Q: What does GGA-PBEsol give for MoWTa2Si8 (Cmm2)?
A: The density of states within about 0.4 eV of the Fermi energy is 0.248 states/eV per atom.

Q: What does LDA give for Si4CGe3 (P1)?
A: The density of states within about 0.4 eV of the Fermi energy is 0.105 states/eV per atom.